Formula; Space group; System; Method; Remark; Result
m-hafnium(IV) oxide; -; vanadium atom occupying a Hf lattice site, charge -2, spin 3/2, about C1 symmetry, nucleus: O with 2 Hf at 1.96 to 2.06 Å and 1 V at 2.04 Å, 2.04 Å from the atom with the most spin; r²SCAN on HSE06 geometries; in a test radical the isotropic part was over 25% off the all-electron value; "isotropic ¹⁷O hyperfine coupling a 1.45 MHz; axial ¹⁷O hyperfine coupling b (A∥ = a + 2b) -0.73 MHz"
alpha-aluminum(III) oxide; R-3c; complex of a Si atom occupying an Al lattice site and a C atom occupying an O lattice site, charge 0, spin 1/2, about C1 symmetry, nucleus: O with 3 Al at 1.88 to 1.98 Å and 1 Si at 1.92 Å, 2.66 Å from the atom with the most spin; DD-PBE0 on HSE06 geometries; -; "isotropic ¹⁷O hyperfine coupling a -11.0 MHz; axial ¹⁷O hyperfine coupling b (A∥ = a + 2b) -3.87 MHz; quadrupole coupling eQVzz/h of ¹⁷O 3.09 MHz; net spin on the atom (in its Voronoi cell) 0.023 electrons"